Mn diffusion along the Σ17 (410)[001] symmetric tilt grain boundary in fcc Cu; DFT (PBEsol) (remark: the same calculation in r2SCAN missed its lab check); energy of the segregated solute minus that at its most stable site in bulk Cu: -0.40 eV